Ba2PtAl2 [R-3m, no. 166]; r2SCAN+SOC; volume per atom: 33.0 Å^3/atom
ScAl2N3 [I-4m2], +1% uniaxial strain along [001]; DFT (r2SCAN); volume per atom: 11.7 Å^3/atom
V2O5 [P-1, no. 2], -2% strain applied along the [100] axis; HSE06+D3(BJ); strain energy Es: 0.581 meV/atom; uniaxial stress (tension positive): -0.739 GPa
chalcopyrite-type ZnSnP2; DFT-PBEsol; volume per atom: 22.3 Å^3/atom
AgVF6 [C2/m, no. 12], uniaxial [010] strain of +2%, laterally clamped; DFT-PBEsol (remark: doubtful); average electronic part of the relative permittivity: 4.306; isotropically averaged refractive index n(λ → ∞): 2.075
Sc2GaAlN4 [P4/mmm], at 4.5 GPa; DFT-PBEsol; volume per atom: 10.0 Å^3/atom
ZnLaRu2Ge2 [P4mm, no. 99], lattice parameters set to MgLaRu2Ge2 values; DFT-PBEsol; room-temperature resistivity: 88.1 micro-ohm cm
CsKPdC2 [P3m1, no. 156]; DFT (LDA); bulk elastic modulus: 40 GPa
TaNbO2Br4I2 [Cm], +0.8% uniaxial strain along [001]; HSE06+D3(BJ); calculated smallest valence-to-conduction band gap at the same k-point: 1.829 eV
MgY3O [Pm-3m, no. 221]; WC; near-Fermi-level density of states (DOS, window half-width ≈ 0.2 eV): 0.674 states/eV per atom
Cd5Hg2S6Se [Imm2, no. 44], -1% strain applied along the [100] axis; hybrid DFT (HSE06); a-axis length: 4.154 angstrom; lattice constant b: 4.194 angstrom; unit-cell edge length c: 41.82 angstrom; mass per unit volume: 5.627 g/cc; mean NN distance: 2.558 angstrom; shortest bond length from Se to its first coordination sphere: 2.638 angstrom
CdInSbSe [R3m, no. 160]; SevenNet-l3i5 (machine-learned potential); c44: 11.87 GPa; νH: 0.357; polycrystalline longitudinal sound velocity: 3.309 km s⁻¹; aggregate shear-wave velocity VS: 1.560 km s⁻¹; θD from elastic constants: 162.0 K
cubic Na3Sb, -1% strain applied along the [001] axis; hybrid DFT (HSE06); mass per unit volume: 3.063 g/cc; mean NN distance: 3.226 angstrom; shortest bond length from Sb to its first coordination sphere: 3.226 angstrom; maximum distance from Sb to its first-shell neighbors: 3.226 angstrom; ⟨ε⊥⟩: 0.447 %; vs expt.: unstrained Na3Sb (hexagonal, P63/mmc): density 2.67 g/cm³ (calculated density)
W4Pt [R-3m, no. 166]; PET-MAD-S 1.6 (machine-learned potential); volume per atom: 15.8 Å^3/atom
HgPbCl6 [R-3]; DFT-PBEsol; volume per atom: 26.2 Å^3/atom
Au2BrI [P-421m]; rVV10; electron band mass: 0.53 m₀